Task: estimate the HSE06 result for L10 VIr ([110], [001] shear strain component = +5.4%).
Answer: computed band gap 0.00 eV

Q: What does HSEsol give for TiZn2Si (space group P4/mmm) (-1% (001) biaxial strain)?
A: The computed band gap is 0.00 eV.

Task: estimate the HSE06 result for Zr2VAl3 (space group R-3m) (+2.4% strain applied along the [0001] axis).
Answer: computed band gap 0.00 eV

Q: What does DD-r2SCANH give for RbIrS2 (space group P-3m1)?
A: The computed band gap is 2.44 eV.